Simulation summary

With HSE06 on r2SCAN geometries, we obtain for an O atom (bonded to 1 In and 2 Ga; 3.74 Å from the defect) at an O vacancy (charge +2; the missing O was bonded to 1 In and 2 Ga; nearest metals Ga at 2.0 Å, In at 2.4 Å, Ga at 2.6 Å, Zn at 2.6 Å and In at 3.2 Å) in amorphous InGaZnO_x (In/Ga/Zn molar ratio 1/2/1) (remark: such values missed their lab check; a learned potential made the glass; includes a lasting rearrangement of the glass) a C_Q(¹⁷O) of 6.43 MHz.